Simulation summary

When the (10-11) Ba2Mg2Al15 surface (R-3m, No. 166) is calculated with r2SCAN, the surface formation energy is 0.7 J m⁻².
We ran the study of adsorption in HSE06 (starting from r2SCAN's structures) on the (10-10) Ti3NbGe2C2 surface (P3m1, No. 156) (remark: on one of two sides that nearly tie) and found that its OH adsorption energy (HSE06) is -1.13 eV.
When LaIr2B2C (I4/mmm, No. 139) is calculated with r2SCAN, the formation energy is -0.6 eV per atom.
We ran r2SCAN+U on Cs3SrCu4(SO4)8 (P1, No. 1) (remark: the magnetic order is undecided) and found that its net spin moment is 0.1 μB/atom.
When a neutral Cd vacancy in Cd3SeS2 (Fdd2) is calculated with r2SCAN+rVV10, the net moment change per monovacancy (ΔM_vac) is 0.00 Bohr magnetons.
We ran HSE06 on MgCdSi2P4 (I-4, No. 82) and found that its calculated min. direct gap is 2.11 eV.
When the (0001) Zr8O2N surface (P-3m1, No. 164) is calculated with r2SCAN, the energy of fluorine adsorption with the regularized-restored SCAN (r²SCAN) functional is -2.839 eV.
When Ba4SrZr5O15 (R-3m, No. 166) is calculated with r2SCAN, the net spin moment is 0.0 μB/atom.
We ran r2SCAN on Ho2Ir2Zn (Immm) and found that its volume per atom is 20 Å3/atom.
We ran HSE06 on Ag2NiF4 (P21/c, No. 14) and found that its calculated band gap E_g is 2.6 eV.
We ran RPBE on the (111) τ-boride Ti2Co21B6 surface and found that its RPBE-calculated hydrogen adsorption energy ΔE_H* is -0.36 eV, its RPBE-calculated adsorption energy E_ads for CH3 is 0.72 eV and its H adsorption energy minus CH3 adsorption energy (RPBE) is -1.08 eV.
We ran r2SCAN on the (11-21) La2Al7 surface (P-3m1, No. 164) and found that its work function φ is 3.8 eV.
We ran r2SCAN on Ag8Hg4CoGe3O16 (C2, No. 5) and found that its density ρ is 7.54 g cm⁻³, its formation energy with respect to competing phases is 97 meV/atom and its E_coh is 3.41 eV per atom.
When BaLa7Y24O48 (P-1, No. 2) is calculated with HSE06, the volume per atom is 16 Å3/atom.
We ran HSE06, as a correction to r2SCAN on the (11-1) Ba2LaTaO6 surface (C2/m, No. 12) (remark: edges about 1.0 eV deeper on a face of like energy) and found that its E_vac − E_C (HSE06) is 0.18 eV and its IP (HSE06) is 5.30 eV.
When RuVTe3 (P21/m, No. 11) (compare: mixture) is calculated with LDA, the DFT-LDA atomic volume is 23.58 Å3/atom, the E_f (LDA) is -0.184 eV per atom and the maximum atomic moment m_max within the LDA is 0.00 Bohr magnetons.